{"formula": "NH4(HBr)Br", "sg": "Imm2", "xc": "HSE06", "calculated smallest direct gap [eV]": 5.74, "calculated band gap with SOC [eV]": 5.64}
{"formula": "CdPuCl6", "sg": "C2/m", "xc": "HSE06", "calculated smallest direct gap [eV]": 2.61}